With HSE06 hybrid DFT, we obtain for a carbon atom occupying a nitrogen lattice site paired with a vacancy on the boron sublattice in c-BN (charge 0, spin 1, about C3v symmetry, nucleus: B with 4 N at 1.56 Å, 2.89 Å from the atom with the most spin, mean of 3 alike) an e²qQ/h for ¹¹B of 0.01 MHz, a Voronoi spin population of the atom of -0.002 electrons and a p contribution to the site's PAW-sphere spin magnetisation of -0.001 electrons.